Calculated properties

gas-phase dissociative ionization e⁻ + ZnMe(OCH2CF3) → Zn(OCH2CF3) + CH3⁺ + 2 e⁻ by B2GP-PLYP-D3(BJ)//ωB97X-D3(BJ) (remark: not checked against measurements) → thermochemical threshold at 0 K 12.93 eV
Co (P63/mmc), (11-26) surface, unreconstructed, vicinal to (0001) by RPBE on rescaled PBEsol geometries (remark: not checked against measurements) → work function Φ 4.12 eV [experiment: Co (phase not stated): work function = 5 eV (clean surface in vacuum)]
interstitial H at the coincidence interface of tetragonal MoSi2(110) with TiN(001), solute coverage 1 atom per 1.06 nm², 6:12 coincidence cell, 1.7° rotation, TiN strained 2.7% and -3.8% by r2SCAN (remark: not checked against measurements; an idealized interface, with no sites tried inside the TiN) → E_seg^FS, interstitial solute from bulk MoSi2 to the MoSi2 fracture surface (negative = bound) -1.59 eV
ferroelectric t-PbTiO3(001) (P4mm) between (001)-oriented silver plates with no voltage across them, 17 cation planes thick, ending in TiO2, fcc Ag strained to fit the film, abrupt single-domain model by TASK on r2SCAN+rVV10 geometries (remark: the same calculation in HSE06 missed its lab check; the electrode is strained by up to 5.0%; carriers spilled into the film in r2SCAN+rVV10, so barriers and fields reflect a pinned band edge, not the interface) → electron injection barrier at the electrode from which the polarization points away 0.81 eV, Schottky barrier for electrons Φ_Bn (P toward the contact) -0.52 eV, hole barrier height for polarization directed away from the interface 1.64 eV, hole barrier height for polarization directed toward the interface 2.97 eV